{"formula": "monoclinic B2PAs", "sg": "Cm", "xc": "GW (G0W0@r2SCAN)", "calculated smallest direct gap [eV]": 2.120}
{"formula": "In2Al5As4P3", "sg": "R3m", "case": "at 0.5 GPa", "xc": "r2SCAN+rVV10", "calculated smallest direct gap [eV]": 1.549}